{"formula": "a-InGaZnO4 obtained at a quenching rate of 270 K ps⁻¹", "case": "In atom (bonded to 5 O; 3.80 Å from the defect) at an O vacancy holding one H (charge -1; as H on metal; the missing O was bonded to 1 In, 1 Ga and 2 Zn; nearest metals Ga at 1.9 Å, In at 2.2 Å, Zn at 2.2 Å, Zn at 2.7 Å and Zn at 3.6 Å)", "xc": "HSE06 on r²SCAN geometries", "remark": "such values missed their lab check, which had only other elements; a learned potential made the glass; it may ionize in a larger cell; metals trap two of the electrons, and in HSE06 such forms are almost never as stable as charge +1", "¹¹⁵In NQCC (C_Q) [MHz]": 176}